Formula & Symmetry & System & Theory & Remark & Result \\
\hline
4H-SiC & P63mc & Ni on Si's site, 4H polytype, hexagonal (h) Si site, charge -2, 2 unpaired electrons, no free-carrier scattering, 1e20 defects/cm³, averaged over directions & PBEsol (partly with r2SCAN force constants) + T-matrix and Boltzmann transport & the same calculation in r2SCAN missed its lab check on dopants that give free carriers; the defect's scattering is probably a little low; leaves out scattering by the defect's spin or reorientation; from a small supercell, whose images affect the defect strongly; the force constants are rough; sensitive to a small gap between the defect's levels & lattice contribution to thermal conductivity at room temperature including boundary scattering with L$_{b}$ = 20 nm 22.2 W/(m K); lattice contribution to thermal conductivity at room temperature including boundary scattering with L$_{b}$ = 100 nm 41.0 W/(m K); lattice contribution to thermal conductivity at room temperature including boundary scattering with L$_{b}$ = 1000 nm 54.8 W/(m K) \\
clean β-Si$_{3}$N$_{4}$(0001) slab & - & C atom (in C10H29N5Ta; bonded to 3 H and N; C-N 1.46 Å; one of 7 alike) of reacted Ta(NMe2)5 (split into C8H23N4Ta (on N and Si), H (on N) and C2H6N (on Si)), surface coverage 0.67 nm⁻² & r2SCAN+rVV10 & the surface is metastable, as it has a lower form; other products may be lower & minimum bond distance r$_{min}$(C–H) 1.09 Å; maximum bond distance r$_{max}$(C–H) 1.10 Å; height along the surface normal, measured from the adsorbate-free slab's topmost heavy atom 3.4 Å \\
F at an O vacancy near the interface of a HfO$_{2}$/SiO$_{2}$ stack on Si(001) & - & depth 0.1 Å into a-SiO$_{2}$ above interface 1, the upper Si(001) face & HISS & one site in one model; a metastable level in HSE06; the same calculation in HSE06 missed its lab check & (+1/0) charge transition level above the Si VBM 1.17 eV; (0/-1) charge transition level above the Si VBM 1.20 eV \\
layered hexagonal ZnO, held flat, with Si substituted on 4.17% of cation sites and 4.17% of cation sites left vacant for charge compensation & - & zero pressure, one Zn$_{44}$Si$_{2}$O$_{48}$ SQS & DFT-PBEsol & not checked against measurements & energy relative to the wurtzite phase 105.8 meV per formula unit \\
Si(OH)$_{2}$F–OSiH$_{3}$ + H2O (aqueous Si–O cleavage, SiO$_{2}$ cluster model) & - & without additional explicit water molecules, etchant 1 mol L⁻¹, associative route & DLPNO-CCSD(T)/CBS//B3LYP-D4 plus ωB97M-V/SMD solvation & this method missed its lab check; the change with temperature is unreliable & log10 of the pseudo-first-order Eyring rate constant per bond in s⁻¹ at 80 °C in pure water -8.1; log10 of the pseudo-first-order Eyring rate constant per bond in s⁻¹ at 160 °C in pure water -5.2 \\
fluorite CaF$_{2}$ & - & carbon replacing fluorine (C$_{\mathrm{F}}$) & DFT-HSE06 & - & shortest C–F separation, defect charge +1 1.45 Å; carbon displacement from the lattice site in the +1 charge state 0.37 Å; shortest C–Ca separation, defect charge -1 2.35 Å; carbon displacement from the lattice site in the -1 charge state 0.00 Å; shortest C–Ca separation, defect charge -2 2.26 Å; carbon displacement from the lattice site in the -2 charge state 0.00 Å \\
O interstitial located at the Sigma 11 (113)[1$\bar{1}$0] symmetric tilt boundary in fluorite NiSi$_{2}$ & - & 1 solute atom per 0.72 nm² & DFT-r2SCAN & not checked against measurements; it's nearly two separate defects in one place & energy of the solute at its most stable segregation site minus that at an interstitial site in bulk NiSi$_{2}$ -1.93 eV \\
MoSi$_{2}$ & I4/mmm, No. 139 & isolated 1.19 nm thick (101) slab, atomic layers: 12, termination: Si on Mo (both surfaces), as-cut outer layer spacing: 0.99 Å, adsorbate: N (ordered, top surface), coverage: 7.4 atoms/nm² & DFT-r2SCAN & not checked against measurements; partly reconstructed from the ideal cut & surface binding energy per adsorbed N atom with respect to ½ N$_{2}$ (negative if favourable, not ZPE-corrected) -0.53 eV \\
Zr/GaN(10$\bar{1}$0) (single adatom, bare surface) & - & - & transition-state theory on HSE06//r2SCAN+rVV10 with r2SCAN+rVV10's prefactor & the same calculation in r2SCAN+rVV10 missed its lab check on barriers; the adatom is metastable, as it's lower once it enters or rearranges the surface; assumes that the spin changes freely along the path & jump rate per path in the next-easiest direction after the easiest at 25 °C 3.9e-48 s⁻¹; jump rate per path in the next-easiest direction after the easiest at 100 °C 5.6e-36 s⁻¹; jump rate per path in the next-easiest direction after the easiest at 250 °C 4.1e-22 s⁻¹; jump rate per path in the next-easiest direction after the easiest at 400 °C 2e-14 s⁻¹ \\
orthorhombic-phase Hf$_{0.5}$Zr$_{0.5}$O$_{2}$ with TiN(111) top and bottom electrodes and 5.6 O atoms added per nm² & - & Ti atom (bonded to 4 N at 2.08 to 2.12 Å and 2 O at 2.17 to 2.41 Å; bonded to the added N; in the electrode's outer plane that the polarization points away from) at N on O's site (1.3 Å outside the electrode's outer plane that the polarization points away from) in a stack & LAK ΔSCF on r2SCAN geometries & atoms' shifts narrowly missed their lab check; one small model of the interface; the oxide has a head-to-head domain wall & defect-induced shift in the Ti 2p binding energy of the same atom 0.02 eV \\
monolayer ZrOF$_{2}$ in the NbOI$_{2}$ structure & - & relaxed from a polar initial structure & HSE06 on r2SCAN+rVV10 geometries & not checked against measurements; it has no polar well; another form is lower than the polar one & theoretical energy band gap 5.12 eV \\
reaction Al(N(CH$_{3}$)$_{2}$)3* + CuI* → Al(N(CH$_{3}$)$_{2}$)3I* + Cu* on Al/Cu-terminated θ-CuAl$_{2}$(101) & - & - & harmonic transition-state theory on rev-vdW-DF2 & this method missed its lab check on barriers; the path may rise further; only an estimate, as no saddle converged & log10 k$_{fwd}$ (s⁻¹ per site, unit coverages) at 200 °C -1.5; log10 k$_{fwd}$ (s⁻¹ per site, unit coverages) at 300 °C 0.8; log10 k$_{fwd}$ (s⁻¹ per site, unit coverages) at 400 °C 2.3; common logarithm of the rate constant of the back reaction in s⁻¹ per site, at 300 °C and unit coverages 5.4 \\
perovskite BaTiO$_{3}$:Ca,Zr (2 Ca_Ba + 2 Zr_Ti per 8 f.u.) & - & quasi-random site occupation (one cell), zero-stress geometry & r2SCAN+rVV10 & not checked against measurements & E − 0.75 E(perovskite BaTiO$_{3}$) − 0.25 E(perovskite CaZrO$_{3}$) 120.5 meV per formula unit \\
gas-phase dissociative ionization e⁻ + SnCl2(SMe2) → SnCl2⁺ + Me2S + 2 e⁻ & - & - & CCSD(T)//ωB97X-D3(BJ) & not checked against measurements & thermochemical threshold E$_{th}$(0 K) 10.84 eV \\
the gas-phase oxidative addition Rh(acac)(CO) + GeH4 → RhH(GeH3)(acac)(CO) & - & acac: acetylacetonate & ωB97X-D3(BJ) & - & change in entropy from reactants to products at 298 K and 1 bar -142.6 J/(mol K); zero-point vibrational energy contribution to the heat of reaction 7.6 kJ mol⁻¹ \\
bare (111)-oriented palladium surface & - & C atom (bonded to H and 2 C, and to Pd of the surface) of intact adsorbed Ru(EtCp)2, surface coverage 0.95 nm⁻² & PBEsol ΔSCF on r2SCAN+rVV10 geometries & its lab check passed, but had no case like this; partly dissociated, with a bond stretched by over 18% & C 1s binding energy (referenced to the Fermi level, calibrated to one measured line) 283.96 eV \\
splitting of Si(OH)$_{3}$-OGe(OH)$_{3}$ (model cluster for the oxide of SiGe) at its Si–O bond with H$_{2}$PO$_{4}$⁻ as the etchant in aqueous medium & - & explicit solvation by 3 further H2O, 1 mol dm⁻³ etchant, by an associative mechanism & ωB97M-V/C-PCM//B3LYP-D4 & this method missed its lab check; the change with temperature is unreliable & log10 k (Eyring, per bond, k in s⁻¹, 80 °C, 1 M etchant) 3.1; log10 k (Eyring, per bond, k in s⁻¹, 160 °C, 1 M etchant) 3.4 \\
amorphous MgSiO3 & - & reaction Mg-O + NH3 → Mg-NH2 + H-O of one molecule with one Mg-O bond, at one 2.09 Å bond picked as typical, with the attacked Mg bonded to 5 O, and the leaving O to 1 Si and 3 Mg at angles of 91°, 95° and 104° to the bond & r2SCAN+rVV10 & a learned potential made the glass; other bonds change too; rough, as the saddle's unstable mode wasn't resolved; a higher saddle may lie on the way & zero-point energy correction to the transition-state energy relative to the free gas and the empty glass 0.13 eV \\
(Mg, Sn)-codoped AlN in the rocksalt structure (16.7% and 16.7% of cation sites, respectively) & - & zero pressure, one Al$_{32}$Mg$_{8}$Sn$_{8}$N$_{48}$ SQS & r2SCAN+rVV10 & this method missed its lab check & energy relative to the wurtzite phase 280.1 meV per formula unit \\
alpha-Al2O3 & R-3c & vacancy of O next to a vacancy of O, net spin 1 μB at charge +3 and 0 μB at charge +2 & DD-r2SCAN & one charge is never the lowest (negative U); the pair isn't bound at some charges & triple donor level (2+/3+) above E$_{v}$ 3.89 eV; triple donor level (2+/3+) below E$_{c}$ 6.26 eV \\
gaseous TaCl5(AsH3) & - & name: (arsine)pentachlorotantalum & CCSD(T)//ωB97X-D3(BJ) & not checked against measurements; DFT may falsely share the charge between the ion's pieces & adiabatic ionization energy (cation is a weakly bound complex of fragments) 9.33 eV \\
initially bare CoSi2(111), ending in a Si-Co-Si trilayer, after adsorbing 3.6 O per nm² & - & reaction O(g) → O(surface), 1.10 nm² cell & rev-vdW-DF2//r2SCAN+rVV10 & not checked against measurements; a rebuilt layer, which a real surface needn't reach & coverage-averaged reaction energy, 0 → this coverage -6.57 eV \\
CuBr(110) surface & - & reaction Cu(CO)2* + Br* → Cu vacancy + CuBr(CO)2(g) at a top Cu atom (originally bonded to 3 Br), 1.78 nm² slab cell & r2SCAN+rVV10 & not checked against measurements; a state may be metastable; the whole slab distorted, so it may not be the real surface & ΔE$_{des}$ of the etch product 1.94 eV \\
freestanding Hf$_{0.5}$Zr$_{0.5}$O$_{2}$ membrane with (101) faces and 12 cation layers, derived from the polar oIII polymorph (Pca2_1) & - & polar axis [001], Hf planes alternating with Zr planes, 1×2 cell, 1 × (O²⁻ adsorbed on the + face, O²⁻ removed from the − face) per 74 Å² cell & r2SCAN+rVV10 & not checked against measurements & interlayer relaxation between cation layers 1 and 2 relative to the bulk (numbered from the positive polar surface) -11.7 %; interlayer relaxation between cation layers 2 and 3 relative to the bulk (numbered from the positive polar surface) 5.2 %; interlayer relaxation between cation layers 3 and 4 relative to the bulk (numbered from the positive polar surface) -3.9 %; interlayer relaxation between cation layers 4 and 5 relative to the bulk (numbered from the positive polar surface) -0.3 %; interlayer relaxation between cation layers 5 and 6 relative to the bulk (numbered from the positive polar surface) 0.4 %; interlayer relaxation between cation layers 6 and 7 relative to the bulk (numbered from the positive polar surface) -0.3 % \\
amorphous Ga-Zn oxide (Ga:Zn = 5:1) & - & O atom (bonded to 3 Ga and 1 Zn; 3.70 Å from the defect) at interstitial H (charge -1; as H on metal; nearest metals Ga at 1.5 Å, Ga at 2.4 Å, Ga at 2.6 Å, Ga at 3.0 Å and Ga at 3.1 Å) & DFT-r2SCAN & not checked against measurements; a learned potential made the glass; usually not the lowest form at this charge; without the cell's charged background, about 0.2 eV higher per unit of positive charge; with the core hole its sign may differ & O 1s binding energy shift without final-state effects, relative to the O average in the defect-free film 0.07 eV; initial-state O 1s core-level binding energy shift relative to the same atom in the defect-free structure -0.09 eV \\
aqueous Si-O scission with HF as the etching species (Si(OH)$_{3}$-OSi(OH)$_{3}$ cluster for SiO$_{2}$) & - & explicit solvation by 2 further H2O, 1 mol dm⁻³ etchant, by an associative mechanism & DLPNO-CCSD(T)/CBS//B3LYP-D4 plus ωB97M-V/SMD solvation & this method missed its lab check; in ωB97M-V/SMD it lies below a neighboring minimum, so is no barrier from that side & relative free energy of the second transition structure (H transfer) at 25 °C, with the sum of the isolated reactants set to zero 47.8 kJ mol⁻¹ \\
interstitially incorporated Ni in amorphous SnO$_{2}$ & - & lowest-energy site per supercell, averaged over supercells & DD-PBE0 on r2SCAN geometries & not checked against measurements; a learned potential made the glass; charge or spin leaves the guest in some cells; an electronic state is unsure & triple donor level (2+/3+) above E$_{v}$ 1.59 eV \\
bare Pt(111) & - & reacted B2H6 (split into B2H3 (on Pt) and 3 × H (on Pt)), coverage 0.94 per nm² & r2SCAN on r2SCAN+rVV10 geometries & other products may be lower & Φ_(surface+adsorbate) 5.42 eV \\
bare rutile TiO$_{2}$(110) & - & ordered monolayer of the thiol C6HF5S (R-SH → RS* + H*, R = pentafluorophenyl, H* on a surface anion), molecular coverage 3.49 nm⁻², 2 per periodic cell & rev-vdW-DF2 & not checked against measurements; sensitive to the slab's thickness; not every molecule is bonded to the surface; protons moved, so the layer isn't quite the equation's product & average reaction energy per adsorbate (uncoated surface and gas as reference, negative = favourable) -1.00 eV; reaction energy per unit area relative to the uncoated surface and gas-phase molecules (negative = favorable) -3.5 eV/nm² \\
zinc-blende AlP & F-43m & interstitial Li, with the pure elements as reservoirs & r2SCAN with HSE06 band edges & a lower state may be missing; not checked against measurements & formation energy (E$_{F}$ = E$_{g}$/2) -0.65 eV; defect charge state q (E$_{F}$ at midgap) 1 e \\
the reaction Rh(C2H4)2(Cp)* → Rh(C2H4)(Cp)* + C2H4* on Rh(211) precovered with 7.9 NH per nm² & - & 1.78 nm² cell & harmonic transition-state theory on optB88-vdW//rev-vdW-DF2 & the same calculation in rev-vdW-DF2 missed its lab check on clean surfaces' barriers; the layer rearranges into a higher form than its reference, and a lower one may exist; any barrier to entering the layer is left out; may be too fast, as any rise to the separated fragments isn't counted & log10 of the probability of reaction per impinging gas molecule at 300 °C, provided the layer does not block it -6.7 \\
perovskite CaTiO3 with 1 Mg for Ti and 1 W for Ti in 8 formula units & - & lowest arrangement found, stress-free, space group P1, pseudocubic axes a ≤ b ≤ c & r2SCAN+rVV10 & not checked against measurements & unit-cell dimension a 3.814 Å; length of lattice vector b 3.826 Å; cell parameter along the c axis 3.831 Å; V/Z 55.90 Å3; average bond angle at the anions bridging octahedra 153.4 deg; largest departure of a unit-cell angle from 90° 1.2 deg \\